When ZrMoSi₂ in Pmm2 is calculated with DFT-r2SCAN, the atomic volume is 16.5 Å³/atom.